| Formula | Space group | Case | Functional | Result |
|---|---|---|---|---|
| (11-20) zinc metasilicate ilmenite surface | - | 4.8-Å-thick slab | HSE06 | average nearest-neighbour interatomic distance 1.756 Å; film thickness (nucleus to nucleus) 4.172 Å; min. internuclear distance 1.680 Å |
| PdNiIn2 | Fm-3m, no. 225 | - | PBEsol | c44 58.11 GPa; polycrystalline Poisson's ratio ν (Hill average) 0.386; aggregate compressional wave velocity VP 4.240 km s⁻¹; isotropic aggregate VS 1.827 km s⁻¹; elastic Debye temperature θD 243.3 K |
| SrBF5 | Amm2, no. 38 | - | r2SCAN | V/N 12 A^3/atom |
| strontium tellurate | C2/c, no. 15 | - | PBEsol | elastic Debye temperature θD 384.8 K |